Within DD-r2SCAN, a complex of an O monovacancy and a Zn-on-Ga antisite defect in IGZO (InGaZnO4) in P2/m (with its cations ordered, in its lowest form at each charge) (remark: not checked against measurements) is found to have a relaxation volume at charge -1, Fermi level at the top of the valence band of -3.3 Å3, a relaxation volume of the defect with charge -1, electron chemical potential at the CBM of -7.0 Å3, a strain derivative of the defect formation energy, dE_f/dε, for biaxial tension in the (001) plane, q = -1, EF at the VBM of 63 meV/% and a dE_f/dε (uniaxial stress ∥ [100], tensile ε > 0, q = -1, EF = E_VBM) of 30 meV/%.